Simulation summary

Q: What does r2SCAN + a wind-force scattering model give for the hop of a single Zn impurity into an adjacent Ag vacancy in Ag (Fm-3m) (2.9 Å hop along (0, 0.5, 0.5) in fractional coordinates) (remark: this method missed its lab check)?
A: The electron-wind coefficient K = Z*_wind ρ for current along the jump (negative for a push along the electron flow) is -178 μΩ-cm.

Q: What does transition-state theory on ωB97M-V//r2SCAN+rVV10 give for the reaction O-H* + MoOF4 → O-MoOF3* + HF on hydroxylated monoclinic ZrO2(-111) facet bearing 4.5 bridging OH groups per square nanometer (1.33 nm² supercell, gas pressure 10 Pa) (remark: r2SCAN+rVV10 missed its lab check on sticking probabilities; a lower path may exist; includes a rearrangement of the surface; other bonds change too)?
A: The log10 of the net rate per site in s⁻¹ at 150 °C, for this reaction in the absence of competing ones is 2.8, the log10 of the net rate per site in s⁻¹ at 250 °C, for this reaction in the absence of competing ones is 4.1, the log10 of the net rate per site in s⁻¹ at 350 °C, for this reaction in the absence of competing ones is 4.2 and the log10 of the net rate per site in s⁻¹ at 450 °C, for this reaction in the absence of competing ones is 4.2.